First-principles data

aqueous species CrF4(OH)(H2O)²⁻, octahedral quartet, three unpaired electrons by B3LYP-D4/C-PCM with no outer waters → length of the shortest Cr–F bond 1.928 Å, max. Cr-F bond distance 1.936 Å, Cr–O(hydroxo) bond length 1.934 Å, Cr–O_w bond distance 2.169 Å
aqueous species CrF3(OH)2(H2O)²⁻, octahedral quartet, three unpaired electrons by B3LYP-D4/C-PCM with no outer waters → length of the shortest Cr–F bond 1.930 Å, max. Cr-F bond distance 1.962 Å, minimum chromium–oxygen bond length to an OH ligand 1.941 Å, maximum Cr–OH bond distance 1.966 Å, Cr–O_w bond distance 2.179 Å